Task: estimate the r2SCAN+rVV10 result for a top Hf atom (originally bonded to 4 O and 3 Cl) carrying 1 acnac (the surface has 1 Cl fewer; acnac = 4-iminopent-2-en-2-olate) on chlorinated monoclinic HfO2(-111), with 9.2 Cl per nm² (1.31 nm² cell) (remark: includes the strain of a crowded layer).
Answer: Bader charge of the Hf atom 2.60 e, Q_Bader(ligands, total) -0.51 e, outward displacement of the Hf atom 2.74 Å, smallest bond length linking the hafnium atom to the surface 2.06 Å and number of unbroken bonds between the Hf atom and the surface 3

Q: What does r2SCAN+rVV10 give for a top Hf atom (originally bonded to 6 F) carrying 2 I (the surface has 2 F fewer) on amorphous HfOF2 (in-plane supercell area: 1.39 nm2) (remark: a state may be metastable; one site of one small amorphous model)?
A: The Bader charge of the Hf atom is 2.74 e, the Q_Bader(ligands, total) is -1.16 e, the outward displacement of the Hf atom is 0.33 Å, the smallest bond length linking the hafnium atom to the surface is 1.96 Å and the number of unbroken bonds between the Hf atom and the surface is 3.